Simulation summary

ZrRhIn (P6̄2m, no. 189)
functional: isotropic Eliashberg theory in r²SCAN
superconducting critical temperature Tc from the isotropic Eliashberg equations: 5.4 K

ScNb₂CN₂ (P3̄m1, no. 164), spin-orbit: if heavy
functional: isotropic Eliashberg theory in r²SCAN
superconducting critical temperature Tc from the isotropic Eliashberg equations: 10.9 K